Calculated properties

formula & system & method & remark & result \\
\hline
HF-adsorbed Si(100) (θ = 1.7 HF/nm², clean starting surface: p(2×2), buckled dimers) & reaction HF(g) → HF(surface, split or whole), 1.18 nm² surface cell & (RPA+rSE)@PBEsol//r2SCAN+rVV10 & r2SCAN+rVV10 missed its lab check on metals & mean reaction energy (from zero up to this coverage) -3.16 eV \\
initially bare Si0.5Ge0.5(100), with buckled dimers (p(2×2)), after adsorbing 1.6 Br per nm² & reaction Br(g) → Br(surface), 1.23 nm² surface cell & HSE06//r2SCAN+rVV10 & r2SCAN+rVV10 missed its lab check on metals; one random arrangement of the alloy & mean reaction energy (from zero up to this coverage) -3.15 eV \\
initially bare amorphous Al2O3, after adsorbing 14.4 HF per nm² & reaction HF(g) → HF(surface, split or whole), 1.11 nm² cell & HSE06//r2SCAN+rVV10 & not checked against measurements; a rebuilt layer, which a real surface needn't reach; one patch of a glass that a learned potential made; the slab may be too thin & mean reaction energy (from zero up to this coverage) -1.26 eV; mean reaction energy (from 9.9 per nm² up to this coverage) -1.00 eV \\
hydroxylated monoclinic HfO₂(1̄11), with 2.3 terminal OH and 2.3 bridging OH per nm², after replacing 4.6 OH per nm² by F & reaction OH(surface) + HF(g) → F(surface) + H2O(g), 1.31 nm² surface cell & RPBE//r2SCAN+rVV10 & not checked against measurements & mean reaction energy (from zero up to this coverage) -0.47 eV; mean reaction energy (from 3.1 per nm² up to this coverage) -0.31 eV \\
β-Si₃N₄(0001) (6.0 OH/nm², 6.0 NH/nm²) after Cl substitution of 6.0 OH/nm² & reaction OH(surface) + 1/2 Cl2(g) → Cl(surface) + 1/2 O2(g) + 1/2 H2(g), 1.50 nm² surface cell & rev-vdW-DF2//r2SCAN+rVV10 & not checked against measurements; the starting surface has a lower form & mean reaction energy (from zero up to this coverage) 1.79 eV \\
monolayer MoS₂ with 11.5 S atoms per nm² each replaced by 2 O & reaction S(surface) + 2 H2O(g) → 2 O(surface) + H2S(g) + H2(g), 1.40 nm² surface cell & HSE06//r2SCAN+rVV10 & not checked against measurements; a rebuilt layer, which a real surface needn't reach & mean reaction energy (from zero up to this coverage) 2.86 eV; mean reaction energy (from 8.6 per nm² up to this coverage) 2.21 eV \\
ruthenium (0001) surface, bare before adsorption, with 11.9 × 10¹⁴ Br atoms/cm² adsorbed & reaction Br(g) → Br(surface), 0.76 nm² surface cell & r2SCAN+rVV10 & this method missed its lab check; a rebuilt layer, which a real surface needn't reach & mean reaction energy (from zero up to this coverage) -2.78 eV \\
aluminum (110) surface, bare before adsorption, with 17.8 × 10¹⁴ O atoms/cm² adsorbed & reaction O(g) → O(surface), 0.90 nm² surface cell & r2SCAN+rVV10 & this method missed its lab check; a rebuilt layer, which a real surface needn't reach & mean reaction energy (from zero up to this coverage) -7.86 eV \\
(0001) face of α-quartz SiO₂ with 9.7 geminal silanols per nm², after 0.7 OH per nm² were substituted by Cl & reaction OH(surface) + HCl(g) → Cl(surface) + H2O(g), 1.44 nm² surface cell & rev-vdW-DF2//r2SCAN+rVV10 & not checked against measurements & mean reaction energy (from zero up to this coverage) 0.48 eV \\
O-adsorbed TiN(100) (θ = 8.4 O/nm², initially adsorbate-free surface) & reaction O(g) → O(surface), 0.71 nm² surface cell & r2SCAN+rVV10 & not checked against measurements; a rebuilt layer, which a real surface needn't reach; the slab may be too thin & mean reaction energy (from zero up to this coverage) -6.29 eV \\
initially bare wurtzite ZnO(10-10), after replacing 3.0 O per nm² by 2 Br each & reaction O(surface) + 2 HBr(g) → 2 Br(surface) + H2O(g), 1.34 nm² cell & HSE06//r2SCAN+rVV10 & not checked against measurements; a rebuilt layer, which a real surface needn't reach & mean reaction energy (from zero up to this coverage) -2.50 eV; mean reaction energy (from 1.5 per nm² up to this coverage) -2.48 eV \\
platinum (111) surface, bare before adsorption, with 5.0 × 10¹⁴ H atoms/cm² adsorbed & reaction H(g) → H(surface), 0.80 nm² surface cell & r2SCAN+rVV10 & this method missed its lab check; r2SCAN+rVV10's magnetism here may be an artefact & mean reaction energy (from zero up to this coverage) -2.90 eV \\